| formula | space group | functional | 300 K mean free path of conduction electrons [nm] |
|---|---|---|---|
| CoPdP (cobalt palladium phosphide) | P4/nmm | phonons alone in PBEsol, at 300 K | 17.2 |
| MAX-phase V2GaC | - | phonons alone in PBEsol, at 300 K | 6.8 |
| LiMgPd2 intermetallic | Fm-3m | phonons alone in PBEsol, at 300 K | 43.6 |
| ScHfC2 (scandium hafnium carbide) | R-3m | phonons alone in PBEsol, at 300 K | 12.1 |
| PdIn2 intermetallic | Fm-3m | phonons alone in r²SCAN, at 300 K | 15.9 |
| Sc4SnCN2 | P3m1 | phonons alone in PBEsol, at 300 K | 13.8 |
| antiperovskite Y3SnC | - | phonons alone in r²SCAN, at 300 K | 7.0 |
| YSc2ZrN4 (yttrium scandium zirconium nitride) | R3m | phonons alone in PBEsol, at 300 K | 11.6 |
| CaBi intermetallic | P63/mmc | phonons alone in PBEsol, at 300 K | 10.8 |
| LaRuGe3 (lanthanum ruthenium germanide) | I4mm | phonons alone in PBEsol, at 300 K | 7.8 |
| Zr2TiN3 | I4/mmm | phonons alone in PBEsol, at 300 K | 3.5 |
| KIr2As2 (potassium iridium arsenide) | I4/mmm | phonons alone in r²SCAN, at 300 K | 9.3 |
| LiOsPt2 intermetallic | P-6m2 | phonons alone in PBEsol, at 300 K | 8.5 |
| YZrB4 (yttrium zirconium boride) | P6/mmm | phonons alone in PBEsol, at 300 K | 16.4 |
| LaGaAl intermetallic | P-6m2 | phonons alone in PBEsol, at 300 K | 4.4 |
| MoGeSi | P4/nmm | phonons alone in r²SCAN, at 300 K | 31.1 |
| TiPd3 intermetallic | I4/mmm | phonons alone in PBEsol, at 300 K | 21.9 |
| IrO2 | P42/mnm | phonons alone in PBEsol, at 300 K | 16.3 |
| TaWN2 (tantalum tungsten nitride) | P-6m2 | phonons alone in PBEsol, at 300 K | 3.6 |
| CaN2 (calcium nitride) | I4/mmm | phonons alone in PBEsol, at 300 K | 7.4 |
| La2CI | P63/mmc | phonons alone in PBEsol, at 300 K | 5.3 |
| ThSbSe | P4/nmm | phonons alone in PBEsol, at 300 K | 11.5 |
| Ti2NH | P21/m | phonons alone in PBEsol, at 300 K | 12.5 |
| SrNiGeH | P4/nmm | phonons alone in PBEsol, at 300 K | 4.1 |
| Nb3N4 (niobium nitride) | Amm2 | phonons alone in PBEsol, at 300 K | 4.8 |
| MgAg2 intermetallic | Cmcm | phonons alone in PBEsol, at 300 K | 25.7 |
| CaGa2Al2 intermetallic | I4/mmm | phonons alone in PBEsol, at 300 K | 8.6 |
| beta-NbH | - | phonons alone in PBEsol, at 300 K | 13.2 |
| KSc3Bi2Te2 (potassium scandium bismuth telluride) | R-3m | phonons alone in PBEsol, at 300 K | 13.5 |
| Ni3Al4 intermetallic | P4/mmm | phonons alone in PBEsol, at 300 K | 13.3 |
| LaNiP (lanthanum nickel phosphide) | P-6m2 | phonons alone in PBEsol, at 300 K | 7.3 |
| C16 Zr2Ni | - | phonons alone in PBEsol, at 300 K | 2.3 |